DFT results

strontium bismuth oxide SrBi2O6 [P63/mcm], Li_{i}[0], 36-site supercell by DFT-HSE06 => calculated HOMO-LUMO energy gap ΔEHL 0.000 eV
niobium molybdenum silicide Nb2Mo3Si10 [Fmmm] by DFT-PBEsol => electronic density of states near the Fermi level (within about 0.4 eV) 0.247 states/eV per atom
Ti2Ir2CoCuAl2 [P-4m2] by DFT-r2SCAN => lattice parameter along the a axis 4.262 angstrom, unit cell dimension c 6.033 angstrom
CuS2 (copper disulfide) [R-3m], (11-20) slab, 12.7 Å thin film by SOGGA => electronic density of states near the Fermi level (within about 0.2 eV) 0.465 states/eV per atom
manganese aluminum cadmium silicide Mn3Al8CdSi [P1], small pair separation by DFT-HSE06 (remark: doubtful: the moment doesn't fit the electron count, so bands are partly filled on this k-mesh) => calculated HOMO-LUMO energy gap ΔEHL 0.000 eV, total magnetic moment per cell 13.09 μB, highest spin magnetic moment among all atomic sites 3.068 μB
lutetium cobalt hydride LuCoH3 [Cmcm], (100) slab, 5.3 Å thin film by DFT-HSE06 (remark: doubtful: it includes the strain energy of another functional's geometry) => surface energy γ 0.97 J/m²
SrBiBS4 [P-1], neutral S-on-Bi antisite, 28-atom cell, from the pure elements by r2SCAN+rVV10 (remark: doubtful: it includes the strain energy of another functional's geometry) => E_f 2.09 eV
ScMnRh2 [Fm-3m] by DFT-r2SCAN => electronic density of states near the Fermi level (within about 0.2 eV) 0.451 states/eV per atom, Fermi-surface average of vF 3.920 10⁵ m/s, DOS spin polarization near EF 30.77 %, G_VRH 70.34 GPa, E_Hill 183.8 GPa, elastic stiffness c11 246.0 GPa
titanium aluminum oxide Ti3AlO [Cmcm], Vac_{Ti}[0] (15-fold site), 30-atom cell, μi = μi(pure element) by DFT-PBEsol => E_f 2.37 eV
PdAuSn4 intermetallic [P4/mmm] by DFT-HSE06 => bulk modulus B 81 GPa
Pt7In intermetallic [Fm-3m], Cd_{In}, 1 out of 8 by rev-vdW-DF2 (remark: doubtful: it includes the strain energy of another functional's geometry) => substitutional energy 0.39 eV
scheelite-type strontium chromate, (001) slab, 12.3 Å thin film by DFT-r2SCAN => E_vac − E_VBM 7.30 eV
tetragonal perovskite lead titanate, Ru_{Pb}, 1 out of 8 by DFT-HSE06 (remark: doubtful: it includes the strain energy of another functional's geometry) => substitutional energy 2.42 eV
YRhPdIn [F-43m], Au substituting for Rh, 1 in 8 by DFT-HSE06 => substitutional energy 0.35 eV
L12 PtCu3, (111) slab, 4.2 Å thin film by DFT-r2SCAN => average nearest-neighbor distance 2.542 angstrom, extent of the slab's atomic coordinates along the surface normal 2.138 angstrom, separation of the closest pair of atoms 2.534 angstrom
Zr2Nb2CN3 [R3m], (11-20) surface, 4.8 Å film by DFT-r2SCAN => workfunction 3.32 eV